Within r2SCAN, Sn4GeSiO8 (P3m1) is found to have a CBM effective mass of 1.06 m_e.
CsTlI2 (P4/mmm) was studied in PBE (remark: doubtful), where its CBM effective mass equals 0.30 m_e.
Cs3ScCl6 (Fm-3m) (constrained to the Rb3ScCl6 lattice) was studied in SCAN (remark: doubtful), where its CBM effective mass equals 1.71 m_e.
Within r²SCAN+rVV10, Bi2As4SeTe8 (Cm) (constrained to the Bi2Sb4SeTe8 lattice) (remark: doubtful) is found to have a CBM effective mass of 0.14 m_e.
Within PBEsol, CdZnP4 (F222) is found to have a CBM effective mass of 0.30 m_e.
Cd2ZnSeTe2 (Imm2) (+2% biaxial strain in the (100) plane) was studied in PBE (remark: doubtful: the gap is so narrow that the bands may be inverted), where its CBM effective mass equals 0.04 m_e.
LaScO3 (lanthanum scandium oxide) (Pmm2) was studied in PBE, where its CBM effective mass equals 0.67 m_e.
GaAlN2 (Cm) (biaxially strained by -2.4% in the (100) plane) was studied in GLLB-SC, where its CBM effective mass equals 0.26 m_e.
Within PBEsol, Sr2HfSnO6 (P4/mmm) is found to have a CBM effective mass of 0.32 m_e.
Cs2AgTaS4 (Fddd) (uniaxial [100] strain of +1.5%) was studied in PBEsol (remark: doubtful), where its CBM effective mass equals 2.96 m_e.
Within PBE, CdZn5S3Se3 (Cm) (-0.5% biaxial strain in the (001) plane) is found to have a CBM effective mass of 0.13 m_e.
Within PBE+D3(BJ), HfTiI8 (P2) (remark: doubtful) is found to have a CBM effective mass of 2.21 m_e.
Within r2SCAN, NaLaTi2O6 (sodium lanthanum titanate) (Fm-3m) is found to have a CBM effective mass of 0.60 m_e.
Within PBEsol, LiZnP (lithium zinc phosphide) (F-43m) (remark: doubtful: the result may have an error that comes from the set-up or the analysis) is found to have a CBM effective mass of 0.31 m_e.
ZrSiC2 (R3m) was studied in PBEsol, where its CBM effective mass equals 0.49 m_e.
ZnPbSeTe (P3m1) was studied in WC, where its CBM effective mass equals 0.39 m_e.
Within PBE+D3(BJ), Hf3ZrS5Se3 (Cm) (biaxially strained by -1% in the (100) plane) (remark: doubtful: the gap is so narrow that the bands may be inverted) is found to have a CBM effective mass of 0.45 m_e.
Mg2SSe (Cm) was studied in LDA, where its CBM effective mass equals 0.21 m_e.
Within LDA, quartz (silicon(IV) oxide) (P3221) (biaxially strained by -0.5% in the (0001) plane) is found to have a CBM effective mass of 0.49 m_e. Measurements on SiO2 (amorphous) find an electron mass of 0.5 m_e (film, tunnelling effective mass, thermally grown thin oxide, Fowler-Nordheim tunnelling).
NaBaZrBiO6 (P4/nmm) (uniaxial [110] strain of -0.5%) was studied in r2SCAN, where its CBM effective mass equals 0.38 m_e.
Within PBE, Hf3Zr2S10 (C2/m) (uniaxially strained by +2% along [010], zero transverse strain) (remark: doubtful) is found to have a CBM effective mass of 0.61 m_e.
In5Al3N8 (P3m1) was studied in PBEsol, where its CBM effective mass equals 0.09 m_e.
Y3Ga4N7 (C2/m) was studied in PBEsol (remark: doubtful), where its CBM effective mass equals 0.21 m_e.
Within r2SCAN, cubic barium metatitanate (uniaxial [111] strain of -1%) is found to have a CBM effective mass of 0.62 m_e. Experiment gives unstrained BaTiO3 (P4mm) an electron mass of 6.5 m_e.